Simulation summary

monoclinic Pt3NiCoMo2 (space group P2_1/m, monoclinic)
functional: r²SCAN
remark: the magnetic order is undecided
total magnetic moment per atom: 0.2 Bohr magnetons per atom

triclinic GaPt2B2 (space group P-1, triclinic)
functional: r²SCAN
volume: 12 Å³/atom

triclinic Sn2Cr2S5 (space group P-1, triclinic)
functional: r²SCAN+rVV10
maximum local moment m_max: 2.63 Bohr magnetons
magnetic polarization J: 0.00 T
min(E_non-FM) − EFM: -61 meV per magnetic atom

monoclinic Ga2CuSi2 (space group P2/c, monoclinic)
functional: r²SCAN
formation energy from the elements: 0.0 eV atom⁻¹

Mg3IrO6 (space group P-31c)
functional: HSE
calculated minimum direct band gap: 1.63 eV

rhombohedral MoGaO3 (space group R-3, rhombohedral)
functional: HSE
volume: 11 Å³/atom

monoclinic VPS3 (space group C2/m, monoclinic), transition: Néel
functional: HSE06 fit to orders, Monte Carlo
Néel point from a fit to magnetic orders with the HSE06 hybrid functional: 296 K

rhombohedral Mn3MoNbP5 (space group R3m, rhombohedral)
functional: r²SCAN+rVV10
remark: the magnetic order is undecided
total magnetic moment per atom: 0.0 Bohr magnetons per atom

tetragonal Ta4Os14Th11B2O20 (space group P4/mmm, tetragonal)
functional: r²SCAN
total magnetic moment per atom: 0.0 Bohr magnetons per atom

TlLaO3 (space group Pnma)
functional: QSGW
calculated energy gap: 2.8 eV

Sc4B3Bi (space group P321)
functional: r²SCAN
remark: the magnetic order is undecided
maximum local moment m_max: 0.36 Bohr magnetons
magnetic polarization J: 0.12 T
modulus of the electron spin polarization P(EF): 32 %

rhombohedral Mo3YKO8 (space group R-3m, rhombohedral)
functional: r²SCAN+rVV10
modulus of rigidity: 51.7 GPa
elastic modulus: 136 GPa

rhombohedral Mo3N4 (space group R-3m, rhombohedral)
functional: r²SCAN
formation energy from the elements: -0.5 eV atom⁻¹

tetragonal Ni2Mg4SiO8 (space group I4/mmm, tetragonal)
functional: HSE
average altermagnetic spin splitting (HSE06): 0.072 eV

cubic Cs4SiTe4(110) (space group P-43m, cubic)
functional: r²SCAN+rVV10
γ_surf: 0.2 J/m2

monoclinic Al3BiTe3 (space group Cm, monoclinic)
functional: HSE
calculated energy gap: 1.5 eV